Q: What does r2SCAN ΔSCF give for a Ti atom (bonded to 5 O at 1.86 to 2.17 Å and 1 N at 2.24 Å; 4.7 Å from the defect's centre; 2.2 Å into the amorphous HfO2 from the electrode's outer plane) at F on N's site (in the electrode's outer plane) in a stack of TiN(001)/amorphous HfO2/TiN(001) with an excess of 5.2 O atoms nm⁻² (remark: atoms' shifts narrowly missed their lab check; one small model of the interface; the stack has a lower, rebuilt form; includes a wider rearrangement of the stack; atoms move off their sites; a final state screened by an electron from the metal, up to 1 eV under the poorly screened one)?
A: The Fermi-level-referenced Ti 2p3/2 binding energy (calibrated with one measured line) is 456.54 eV and the Ti 2p core-electron binding energy (CEBE) minus its mean inside the electrode without the defect is 1.48 eV.

Q: What does HSE06-D3(BJ)//r2SCAN+rVV10 give for the reaction N-H* + Zr(NMe2)4 → N-Zr(NMe2)3* + HNMe2 (first ligand exchange) on NH2/H-terminated Si(100)-(2×1) (one of each per dimer, all NH2 on the same side of the dimer row) (1.18 nm² cell) (remark: its k-points omit Γ, so the gap may be too wide)?
A: The theoretical HOMO–LUMO gap of the thin slab before reaction (including surface states) is 1.96 eV, the slab HOMO energy vs. vacuum before reaction is -4.82 eV, the slab LUMO energy relative to vacuum before the reaction step is -2.85 eV, the theoretical thin-slab Eg at the TS including surface states is 1.98 eV, the theoretical gap between the highest occupied and lowest unoccupied levels of the reacted thin slab (surface states included, any gaseous product removed) is 1.97 eV and the vacuum-aligned highest occupied eigenvalue of the slab in the final state without any gas-phase product is -4.38 eV.

Q: What does rev-vdW-DF2 give for SiH2I adsorbed on Si-terminated CoSi2(111) precovered with 6.3 I per nm² (1.12 nm² cell) (remark: this method missed its lab check on clean surfaces)?
A: The formation energy E_f with respect to gaseous SiH4, HI and H2 is -1.01 eV and the shift in adsorption energy vs. the clean surface (positive if weaker) is 0.79 eV.

Task: estimate the HSE06//r2SCAN+rVV10 result for Al2O3 (amorphous, initially bare) after HF adsorption to a surface coverage of 7.2 per square nanometer (1.11 nm² cell) (remark: a rebuilt layer, which a real surface needn't reach; one patch of a glass that a learned potential made).
Answer: change in the vacuum level from the unmodified surface, with potentials aligned deep in the slab 0.58 eV

Q: What does r2SCAN+rVV10 give for the removal of one surface atom as YF3(g) on initially bare bixbyite Y2O3(111), after adsorbing 6.2 HF per nm² (1.94 nm² cell) (remark: not checked against measurements; a rebuilt layer, which a real surface needn't reach; an upper bound)?
A: The E_removal (easiest site found, any ligands from the surface) is 7.04 eV.

Q: What does ωB97X-D3(BJ) give for the product complex of the gas-phase ligand exchange Ir(C2H4)2Cp + Al(CH3)3 → Ir(C2H4)2(CH3) + Al(CH3)2Cp (singlet)?
A: The entropy relative to the separated reactants at 298 K and 1 bar is -199.2 J/(mol K), the Ir–Al bond length (additional bond between the reactants) is 2.44 Å, the MBO of the extra Ir–Al bond between the two reactants is 0.60, the C–Al bond length (additional bond between the reactants) is 2.77 Å, the MBO of the extra C–Al bond between the two reactants is 0.17 and the Hirshfeld charge of the first reactant fragment is 0.15 e.

Q: What does r2SCAN+rVV10 give for the band of the antisymmetric Si-O stretch of O bonded to two Si (mixed with the rock of CH3 bonded to N; one mode per cell) at the reacting site after the step O-H* + SiMe2(NMe2)2 → O-SiMe(NMe2)2* + CH4 on hydroxylated (101) face of α-cristobalite SiO2 with 4.9 OH nm⁻² present as single silanols (1.6 nm² cell) (remark: the product may have lower forms)?
A: The avg. bond length (stretching bonds) is 1.617 Å, the Cartesian IFC between the bonded atoms in the bond direction is 26.4 eV/Å² and the relative contribution of the named vibration to the band is 60 %.

Q: What does DFT (r2SCAN) give for amorphous quaternary In-Si-Zn-O oxide, In:Si:Zn = 3:1:2 by atom count (remark: a learned potential made the glass; not checked against measurements)?
A: The fraction of zinc atoms in 4-fold coordination is 67 % and the fraction of zinc atoms in 5-fold coordination is 33 %.

Q: What does ωB97M-V/SMD//B3LYP-D4 give for the aqueous reaction SiF3-NHSiH3 + HF + CH3COOH (Si–N cleavage, silicon nitride cluster model) (3 further explicit waters, etchant at 1 mol/L, its parts already together, associative path) (remark: this method missed its lab check; ωB97M-V's Si-N barriers are far below those from measured etch rates)?
A: The maximum Gibbs energy rise from the reactants or any minimum to a later transition state at 25 °C is 42.8 kJ mol⁻¹ and the log10 of the reaction rate per bond in 1/s from the Eyring equation at 25 °C with the preassociated etchant complex at 1 M is 5.3.

Task: estimate the r2SCAN-D4/SMD//B3LYP-D4 result for aqueous-phase Si–Si bond scission by water (aided by H3PO4) in the Si(SiH3)F2-SiH3 cluster model of Si (3 further explicit waters, etchant at 1 mol/L, associative path) (remark: this method missed its lab check; the change with temperature is unreliable).
Answer: common logarithm of the transition-state theory (TST) rate per bond per second in 1 molar etchant at 80 °C -0.7 and common logarithm of the transition-state theory (TST) rate per bond per second in 1 molar etchant at 160 °C 0.1

Q: What does r2SCAN + T-matrix and Boltzmann transport give for zirconium vacancies in m-ZrO2 (charge -4, no free-carrier scattering, averaged over directions) (remark: this method missed its lab check on dopants that give free carriers; the defect's scattering is probably a little low; the change in the bonds probably reaches beyond the atoms calculated; the host's anharmonic force constants fit less well than usual; a lower structure may have been missed; this charge state may not be the stable one)?
A: The concentration of defects at which the phonon thermal conductivity at 300 K falls by 10% is 1.7e+19 cm^-3 and the concentration of defects at which the phonon thermal conductivity at 300 K falls by 50% is 2.5e+20 cm^-3.

Q: What does optB88-vdW//rev-vdW-DF2 give for (CH3)3CNH2 adsorbed on Ru(0001) (remark: the same calculation in rev-vdW-DF2 missed its lab check on binding energies)?
A: The ΔG_ads (harmonic approximation, 200 °C, 10 Pa) is -0.19 eV, the ΔG_ads (harmonic approximation, 300 °C, 10 Pa) is 0.07 eV and the ΔG_ads (harmonic approximation, 400 °C, 10 Pa) is 0.32 eV.